Simulation summary

star-C4 adsorbed on Ru(10-15), star-C4: three bare carbon atoms around a fourth | rev-vdW-DF2 | net Bader charge on the adsorbate -1.46 e | work function change on adsorption (one adsorbate per 1.35 nm²) 0.16 eV | highest harmonic wavenumber of the adsorbate 1158 cm-1
B20 PtAl (P2₁3, cubic) | LAK (remark: not checked against measurements) | Fermi surface area summed over both spins 7.68 Å⁻² | mean Fermi velocity 6.34 ×10⁵ m/s | density of states at the Fermi level 0.127 states/(eV atom)
hydroxylated (1̄11)-oriented monoclinic HfO₂ surface with 2.3 × 10¹⁴ terminal and 2.3 × 10¹⁴ bridging OH per cm², band of the antisymmetric Mo-C stretch of C bonded to Mo and O (mixed with the skeletal bend at Mo bonded to five C and O; skeletal bend at C bonded to Mo and O; the lower in wavenumber of 2 such; one mode per cell) at the reacting site after the step Mo(CO)6 → Mo(CO)5* + CO, 1.3 nm² supercell | DFT-PBEsol (remark: such values missed their lab check in r2SCAN+rVV10; the product may have lower forms) | harmonic wavenumber 380 cm-1
Al3 N4 Y1 (Cm, monoclinic), point defect Cr_{Y}, chemically ordered alloy | DD-RSH-CAM (remark: this method missed its lab check on levels) | emission width at 300 K (hole capture at charge 0) 0.67 eV
H₂ on H-terminated Si(111), all top-layer Si dangling bonds capped by H, molecular adsorption, coverage 0.87 nm⁻² | r2SCAN+rVV10 | shortest nonbonded distance from adsorbate H to surface H 2.96 Å | largest change in H-H bond length on adsorption 0.001 Å
3C-SiC, Vac_{Si}-N_{C} associate, 3C polytype, charge 0, spin 3/2, about C3v symmetry, nucleus: C with 4 Si at 1.88 to 1.90 Å, 2.91 Å from the atom with the most spin, mean of 3 alike | DFT-HSE06 (remark: a state with opposed spins is lower; not HSE06's ground state) | principal ¹³C hyperfine value (smallest in size) 4.63 MHz | principal ¹³C hyperfine value (middle in size) 4.68 MHz | principal ¹³C hyperfine value (largest in size) 9.52 MHz | core-polarization part of the isotropic ¹³C hyperfine coupling -1.55 MHz
the gas-phase reaction Ir(acac)(CO)2 → Ir(CO)2 + acac, acac: acetylacetonate | ωB97M(2)//PBE0-D3(BJ) (remark: not checked against measurements; spin-orbit coupling is treated only roughly) | reaction enthalpy at 298 K 456.2 kJ/mol
hydroxylated monoclinic ZrO₂(1̄11) with 4.5 bridging OH nm⁻², reaction O-H* + Ru(EtCp)2 → O-Ru(EtCp)* + EtCpH (Ru(EtCp)2 = bis(ethylcyclopentadienyl)ruthenium) at a full inhibitor layer of aniline (bound by aniline + OH* → C6H6N* + H2O; 2.3 per nm²), 1.33 nm² periodic slab, gas held at 10 Pa | transition-state theory on optB88-vdW//r2SCAN+rVV10 (remark: not checked against measurements; from a constrained structure, not a true saddle; with estimated vibrations) | Arrhenius activation energy of the reaction from the adsorbed state (250 °C) 1.75 eV | log10 of the rate constant of the reaction from the adsorbed state in s⁻¹ (250 °C) -4.3 | log10 of the reaction probability per collision (250 °C) -12.0